Computed values

Formula & Space group & System & Functional & Remark & Result \\
\hline
Ag1 In2 P1 Se2 & No. 119 & Se-on-P antisite defect, in the growth limit that most favours this defect & r²SCAN+rVV10 with HSE06 band edges & - & formation energy for EF in the middle of the band gap -0.01 eV \\
La2 O5 S2 Ti2 & No. 139 & O vacancy, Wyckoff site 8g, x = 0, y = 0.5, z = 0.09 & r²SCAN with HSE06 band edges & further charges may be stable; By its imaginary polar vibration the perfect crystal would distort at 0 K, and these numbers are for the undistorted form & zero-phonon line (ZPL) for hole capture at q = +1 1.83 eV; relaxation energy for hole capture in charge state +1 0.63 eV; average phonon energy for hole capture in charge state +1 73 meV; Huang–Rhys factor S (lower bound, hole capture, q = +1) 8.7; classical barrier for nonradiative hole capture in charge state +1 0.57 eV; peak photon energy emitted if hole capture by the +1 charge state is radiative 1.20 eV \\
cubic KMnF3 & - & (210) slab, outermost layer MnF2, subsurface KF, from the bulk band edges & r²SCAN+U & - & E_vac − E_VBM 5.03 eV \\
As4 Be1 Cd1 Si2 & No. 82 & (101) slab, outermost layer As, subsurface Be, from the bulk band edges & r²SCAN & - & E_vac − E_VBM 5.23 eV \\
hafnon (HfSiO4) & - & complex of an Al atom occupying a Si lattice site and a F atom occupying an O lattice site & HSE & Al_Si–F_O(-2) has rearranged away from the named sites; the host may rearrange around Al_Si–F_O(-2) & (0/2-) CTL above the VBM 6.40 eV; (0/2-) CTL below the CBM 0.84 eV \\
Ba1 Mo1 O4 & No. 141 & (101) slab, outermost layer Ba, subsurface 2 O, from the bulk band edges & r²SCAN & - & E_vac − E_VBM 5.86 eV \\
Mg2 Ni1 O8 Ta2 & No. 15 & (110) slab, outermost layer O, subsurface O & r²SCAN+U & - & γ_surf 1.50 J m⁻² \\
Fe1 P4 Si4 & No. 1 & Fe vacancy, in the growth limit that most favours this defect & r²SCAN with HSE06 band edges & - & formation energy for EF in the middle of the band gap 2.85 eV \\
Ge0.333Si2.667N4 & P63/m & random alloy & r²SCAN & - & ΔEf -1.16 eV atom⁻¹ \\
FeSi2 & P4/mmm & dilute Sc solute & r²SCAN & it replaces Si & dissolution enthalpy under solute-saturated conditions 2.20 eV; volume change 9.6 Å³ per solute atom \\
pyrochlore Y2Ti2O7 & Fd-3m & (100) surface, ending in half a plane of Y2Ti2 over O & r²SCAN & - & computed Eg,surf 2.86 eV \\
Ba1 Nb1 O6 Sb1 & No. 163 & K atom occupying a Ba lattice site & r²SCAN with HSE06 band edges & - & E_ZPL (electron capture, initial charge 0) 3.25 eV; relaxation energy E_rel (electron capture, initial charge 0) 1.20 eV; ⟨ħω⟩ (e⁻ capture, initial q = 0) 54 meV; classical energy barrier to non-radiative electron capture by the defect in charge state 0 0.88 eV; luminescence band maximum for radiative capture of an electron by the defect with charge 0 2.05 eV; PL FWHM (300 K, electron capture, initial charge 0) 0.68 eV \\
Au1 F1 O1 & No. 148 & O-on-F antisite defect & HSE & - & (1+/0) CTL above the VBM 0.26 eV; (1+/0) CTL below the CBM 2.96 eV \\
ordered Hf0.25Zr0.75O2 & No. 1 & Nb atom occupying a Zr lattice site, Wyckoff position 1a (0.53, 1.0, 0.5) & HSE & - & (1+/0) CTL above the VBM 3.68 eV; (1+/0) CTL below the CBM 1.88 eV; (0/1-) CTL above the VBM 4.23 eV; (0/1-) CTL below the CBM 1.32 eV \\
As2 Se3 & No. 2 & interstitial H & HSE & - & (1+/1-) CTL above the VBM 1.04 eV; (1+/1-) CTL below the CBM 0.86 eV \\
Ba1 La2 O5 Pt1 & No. 127 & O interstitial & r²SCAN with HSE06 band edges & further charges may be stable & zero-phonon line (ZPL) for hole capture at q = -2 2.32 eV; relaxation energy for hole capture in charge state -2 0.79 eV; average phonon energy for hole capture in charge state -2 40 meV; Huang–Rhys factor S (lower bound, hole capture, q = -2) 19.5; classical barrier for nonradiative hole capture in charge state -2 0.75 eV; peak photon energy emitted if hole capture by the -2 charge state is radiative 1.54 eV \\